Simulation summary

Crystal & Symmetry & Method & Perceptual lightness L* & CIELAB a* (+ red, − green) & Yellowness (b*) & Colour coordinate C* (CIELAB) \\
\hline
Ta$_{2}$RhAu & I4/mmm & r²SCAN & 82 & -1 & 9 & 9 \\
Sr$_{2}$NiPt$_{3}$Sb$_{4}$ & P$\bar{4}$m2 & r²SCAN & 72 & 2 & 8 & 9 \\
Y6PN2S3 & C2/m & r²SCAN & 46 & 32 & 1 & 32 \\
Y$_{6}$Ru$_{2}$Al & Immm & r²SCAN & 80 & -1 & -1 & 1 \\
RbGa$_{7}$ & R$\bar{3}$m & r²SCAN & 82 & 0.00 & -2 & 2 \\
Ni$_{2}$IrPdAl$_{4}$ & R$\bar{3}$m & r²SCAN & 71 & 13 & 8 & 15 \\
Mg$_{2}$TiPd$_{8}$ & C2/m & r²SCAN & 85 & -1 & 1 & 1 \\
Tl$_{2}$Ag$_{2}$Se$_{3}$S & C2 & r2SCAN+rVV10 & 62 & -4 & 6 & 7 \\
ordered Mg$_{0.625}$Zn$_{0.375}$ & Cmmm & r²SCAN & 94 & 0.00 & 0.00 & 0.00 \\
CaScZn$_{10}$ & Pmmm & r²SCAN & 79 & 1 & -3 & 3 \\
RbCuScSe$_{3}$ & Cmcm & r2SCAN+rVV10 & 48 & -1 & -14 & 14 \\
CaPd$_{4}$Ag & F$\bar{4}$3m & r²SCAN & 81 & -3 & 8 & 8 \\
Y$_{2}$PdZn & P4/mmm & r²SCAN & 74 & 7 & 11 & 13 \\
Cu$_{3}$Ag & Cmcm & r²SCAN & 86 & 2 & 10 & 10 \\
Zr$_{2}$TiRu$_{5}$B$_{2}$ & P4/mbm & r²SCAN & 78 & -1 & -2 & 2 \\
ZrNb$_{2}$ & P6$_{3}$/mmc & r²SCAN & 83 & -1 & 0.00 & 1 \\
Au$_{6}$ZnGa & P$\bar{1}$ & r²SCAN & 91 & -1 & 4 & 5 \\
Pd$_{4}$PtAu & P4/mmm & r²SCAN & 87 & 1 & 4 & 4 \\
La$_{2}$Ir$_{2}$Ge$_{2}$C & C2/m & r²SCAN & 73 & 1 & 2 & 2 \\
Ca$_{3}$RuGa$_{3}$Ge$_{2}$ & P$\bar{6}$2m & r²SCAN & 76 & -3 & 1 & 4 \\
ScPdGe & P$\bar{6}$m2 & r²SCAN & 78 & 7 & 8 & 11 \\
VSbO$_{2}$ & C2/m & r2SCAN+U & 84 & -1 & 4 & 4 \\
PaRuIn & C2/m & r²SCAN & 75 & 0.00 & -1 & 1 \\
Mg$_{2}$IrB$_{6}$ & Pbam & r²SCAN & 71 & -3 & 3 & 4 \\